Computed values

r2SCAN meta-GGA predicts that DyCoGa (space group Pnma) has an unsigned quadrupole coupling constant (QCC) of Ga of 20.2 MHz and a highest pure quadrupole resonance frequency of gallium of 10.2 MHz.
r2SCAN meta-GGA gives IrAl3 (space group P4_2/mnm) a ΔEf of -0.6 eV atom⁻¹.
r²SCAN+U predicts that SrV(AsO4)2 (space group C2/m) has a Vzz(Sr) of -8.80 ×10²¹ V/m², a ηQ(Sr) of 0.37, an unsigned quadrupole coupling constant (QCC) of Sr of 64.9 MHz, a highest pure quadrupole resonance frequency of strontium of 10.7 MHz, a Vzz(V) of -7.19 ×10²¹ V/m² and a ηQ(V) of 0.69.
r2SCAN meta-GGA gives Li2Sr8B20O36(B2O5)(OH)2 (space group P-1) an electron DOS mass mde of 1.1 m0, a NC (300 K) of 2.7e+19 per cm³, an energy separation between the two lowest conduction bands of 0.77 eV, a valence band DOS mass of 18 m0, an effective density of states in the valence band at 300 K of 1.9e+21 per cm³ and an E(VB) − E(VB−1) of 0.35 eV.